{"compound": "Pb4Te2SeS", "space_group": "No. 166", "method": "r2SCAN+rVV10", "mean atomic volume [Å³ per atom]": 30.8}
{"compound": "Hf2Zr2PtCu", "space_group": "No. 123", "method": "r²SCAN", "mean atomic volume [Å³ per atom]": 19.3}
{"compound": "Y4BiMgSe4", "space_group": "I4/m", "system": "(100) surface", "method": "r2SCAN+rVV10", "E_vac − EF [eV]": 2.95}
{"compound": "holmium oxychloride (HoOCl)", "space_group": "No. 129", "method": "r²SCAN", "volumetric mass density [g/cc]": 7.22, "E_hull (compound itself excluded from the hull) [meV/atom]": 24}